{"compound": "C28H20N2O2S2", "space_group": "P2_1/c", "system": "at 1 GPa", "method": "r²SCAN+D3(BJ)", "computed band gap [eV]": 1.3}